Simulation summary

According to r²SCAN+rVV10, the band of the symmetric Mo-O stretch of O bonded to Mo (one mode per cell) at the reacting site after the step Si-H* + MoO2Cl2 → Si-MoO2Cl* + HCl on H/4H-SiC(0001) (1 ML, Si on-top sites) (1.0 nm² cell) (remark: the product may have lower forms) has an average length of the stretching bonds of 1.680 angstrom and a bond-parallel Cartesian force constant k_∥ between the two bonded atoms of 50.2 eV/Å².
At the r²SCAN+rVV10 level, the band of the symmetric N-H stretch of weakly hydrogen-bonded NH2 bonded to Si (the lower in wavenumber of 2 such; 2 modes per cell) at the reacting site after the step N-H* + MoCl5 → N-MoCl4* + HCl on β-Si3N4(0001) (NH2: 6.0 nm⁻², NH: 6.0 nm⁻²) (1.5 nm² cell) (remark: the product may have lower forms) shows an average length of the stretching bonds of 1.016 angstrom, a bond-parallel Cartesian force constant k_∥ between the two bonded atoms of 40.2 eV/Å² and a HB length (H...Cl) of 2.49 angstrom.
At the DFT-PBEsol level, the band of the Si-O stretch of OH bonded to Si (mixed with the motion of the slab's own bonds; bend of OH bonded to Si; 6 modes per cell) at the reacting site before the step O-H* + O-MoCl4* → (O)2MoCl3* + HCl (earlier: MoCl5 binds at O-H and loses Cl as HCl) on a-SiO2 with 4.1 surface OH sites per nm² (1.5 nm² cell) (remark: one small patch, and a learned potential made the glass) shows an average length of the stretching bonds of 1.626 angstrom.
According to DFT-PBEsol, the band of the O-H stretch of OH bonded to Si (one mode per cell) at the reacting site after the step H2O(g) → OH* + H* (at the two atoms of one dimer (bare Si and bare Si)) on pristine Si(001)(2×1) (2.4 nm² cell) (remark: the product may have lower forms) has an average length of the stretching bonds of 0.973 angstrom.
According to rev-vdW-DF2, the band of the N-C stretch of CH3 bonded to N (mixed with the skeletal bend at Hf bonded to Ge and three N; N-C stretch of CH2 bonded to C and N; the higher in wavenumber of 2 such; one mode per cell) at the reacting site after the step Ge-H* + Hf(NEtMe)4 → Ge-Hf(NEtMe)3* + HNEtMe on H-terminated Ge(100)-(2×1) (one H per dimer atom) (1.3 nm² cell) (remark: the product may have lower forms) has an average length of the stretching bonds of 1.457 angstrom.
According to DFT-PBEsol, the band of the Mo-F stretch of F bonded to Mo (mixed with the bend of OH bonded to two Al; the lower in wavenumber of 2 such; one mode per cell) at the reacting site before the step O-H* + O-MoF5* → (O)2MoF4* + HF (earlier: MoF6 binds at O-H and loses F as HF) on hydroxylated α-Al2O3(0001) (15.3 bridging OH/nm²) (1.4 nm² cell) has an average length of the stretching bonds of 1.895 angstrom.
According to rev-vdW-DF2, the band of the O-H stretch of OH bonded to Ga and In (2 modes per cell) on a-InGaZnO4 with 6.9 surface OH sites per nm² (1.2 nm² cell) (remark: one small patch, and a learned potential made the glass) has an average length of the stretching bonds of 0.974 angstrom.
At the r²SCAN+rVV10 level, the band of the N-H stretch of NH bonded to three Al (one mode per cell) at the reacting site after the step N2H4(g) → N2H3* + H* (at two bonded surface atoms (bare Al and bare N)) on clean AlN(10-10) (1.2 nm² cell) (remark: the product may have lower forms) shows an average length of the stretching bonds of 1.023 angstrom and a bond-parallel Cartesian force constant k_∥ between the two bonded atoms of 38.7 eV/Å².
According to rev-vdW-DF2, the band of the O-H stretch of hydrogen-bonded OH bonded to two Hf and Mo (one mode per cell) at the reacting site after the step Mo(CO)6 → Mo(CO)5* + CO on hydroxylated m-HfO2(-111) with 2.3 terminal and 2.3 bridging OH groups per nm² (1.3 nm² cell) (remark: the product may have lower forms) has an average length of the stretching bonds of 1.036 angstrom.
At the rev-vdW-DF2 level, the band of the Mo-Si stretch of Si bonded to two Ge, Mo and Si (mixed with the motion of the slab's own bonds; one mode per cell) at the reacting site after the step Si-H* + MoO2Cl2 → Si-MoO2Cl* + HCl on H-passivated Si0.5Ge0.5(100)-2×1 surface with one H atom per dimer atom (1.2 nm² cell) (remark: one random arrangement of the alloy; the product may have lower forms) shows an average length of the stretching bonds of 2.541 angstrom.
At the DFT-PBEsol level, the band of the symmetric C-H stretch of CH3 bonded to O (one mode per cell) at the reacting site before the step OMe* + H* → MeOH (earlier: MeOH dissociates at a bond to H) on clean Ru(0001) (1.0 nm² cell) shows an average length of the stretching bonds of 1.103 angstrom.
According to DFT-PBEsol, the band of the S-H stretch of SH bonded to Zn (mixed with the S-H stretch of SH2 bonded to Zn; the higher in wavenumber of 2 such; one mode per cell) on zinc-blende ZnS(110) slab bearing two intact H2S, one SH and one H for every three surface Zn atoms (1.2 nm² cell) has an average length of the stretching bonds of 1.358 angstrom.